PET-OMAD-S (machine-learned potential) predicts that rhombohedral GaAl3SbAs3 (space group R3m) (uniaxially strained by -3.6% along [1-100]) has a strain energy of 8.540 meV per atom and a tension-positive uniaxial stress of -3.085 GPa.

MS-PBEl gives trigonal Sc2O2Se (space group P-3m1) (uniaxially strained by -3% along [0001]) a strain energy of 8.254 meV per atom and a tension-positive uniaxial stress of -5.753 GPa.

DFT (PBEsol) predicts that trigonal Zn8SeTe7 (space group P3m1) (under biaxial strain of -3% in the (10-10) plane) has a strain energy of 15.17 meV per atom and an average in-plane stress (tensile positive) of -3.035 GPa.

r2SCAN-L gives cubic ZrCoAs (space group F-43m) (under biaxial strain of +1.2% in the (001) plane) a strain energy of 4.062 meV per atom and an average in-plane stress (tensile positive) of 3.496 GPa.